According to Boltzmann equation in the hybrid HSE06, thiospinel magnesium thiochromite has an off-diagonal share of the lattice thermal conductivity at 300 K in an HSE06 BTE calculation of 1.96 % and a phonon ⟨Γ/ω⟩ at 300 K (HSE06, BTE) of 0.41 %.